DFT results

PBEsol+DMFT predicts that TlMnF3 in Pm-3m (uniaxial [001] strain of -1%) has a largest long-lived d-shell local moment in the paramagnetic state of 4.902 Bohr magnetons and a maximum short-time (τ = 0) d-shell moment of 4.912 Bohr magnetons.